First-principles data

Crystal; Symmetry; Functional; Result
orthorhombic Hg7Ga2H2Te9; Amm2, orthorhombic; HSE06 with spin-orbit coupling; "α_R (CBM, HSE06) 1.04 eV Å; proportion of conduction band edge spin polarization along one axis, HSE06 hybrid functional 78 %; overall single-axis fraction of the CBM spin texture (HSE06) 78 %; HSE06 VBM valley splitting 0.000 meV; HSE06 lowest direct band gap minus fundamental band gap, both including spin–orbit coupling 0.00 eV"
chalcopyrite AgInSe2; I-42d, tetragonal; HSE06 with spin-orbit coupling; "α_R (CBM, HSE06) 0.06 eV Å; HSE06 Rashba coefficient α_R at the VBM 0.29 eV Å; overall single-axis fraction of the CBM spin texture (HSE06) 50 %; HSE06 lowest direct band gap minus fundamental band gap, both including spin–orbit coupling 0.00 eV; overall single-axis fraction of the VBM spin texture (HSE06) 50 %; HSE06 VBM valley splitting 0.000 meV"
orthorhombic LiLaSnSe4; Ama2, orthorhombic; HSE06 with spin-orbit coupling; "α_R (CBM, HSE06) 0.09 eV Å; proportion of conduction band edge spin polarization along one axis, HSE06 hybrid functional 95 %; overall single-axis fraction of the CBM spin texture (HSE06) 95 %; HSE06 VBM valley splitting 0.000 meV; HSE06 lowest direct band gap minus fundamental band gap, both including spin–orbit coupling 0.00 eV"
orthorhombic Sr5Pb3TeBr14; Imm2, orthorhombic; HSE06 with spin-orbit coupling; "α_R (CBM, HSE06) 0.59 eV Å; proportion of conduction band edge spin polarization along one axis, HSE06 hybrid functional 98 %; overall single-axis fraction of the CBM spin texture (HSE06) 98 %; HSE06 VBM valley splitting 0.000 meV; HSE06 lowest direct band gap minus fundamental band gap, both including spin–orbit coupling 0.04 eV"
tetragonal Tl4SnTe2Se; I4cm, tetragonal; HSE06 with spin-orbit coupling; "α_R (CBM, HSE06) 0.08 eV Å; proportion of conduction band edge spin polarization along one axis, HSE06 hybrid functional 50 %; overall single-axis fraction of the CBM spin texture (HSE06) 50 %; HSE06 VBM valley splitting 0.000 meV; HSE06 lowest direct band gap minus fundamental band gap, both including spin–orbit coupling 0.00 eV"
orthorhombic Cd3IBr5; Pmn21, orthorhombic; HSE06 with spin-orbit coupling; "α_R (CBM, HSE06) 0.13 eV Å; proportion of conduction band edge spin polarization along one axis, HSE06 hybrid functional 69 %; overall single-axis fraction of the CBM spin texture (HSE06) 69 %; HSE06 VBM valley splitting 0.000 meV; HSE06 lowest direct band gap minus fundamental band gap, both including spin–orbit coupling 0.01 eV"
orthorhombic Hg7Te6I2; Imm2, orthorhombic; HSE06 with spin-orbit coupling; "α_R (CBM, HSE06) 0.26 eV Å; proportion of conduction band edge spin polarization along one axis, HSE06 hybrid functional 75 %; overall single-axis fraction of the CBM spin texture (HSE06) 75 %; HSE06 VBM valley splitting 0.000 meV; HSE06 lowest direct band gap minus fundamental band gap, both including spin–orbit coupling 0.00 eV"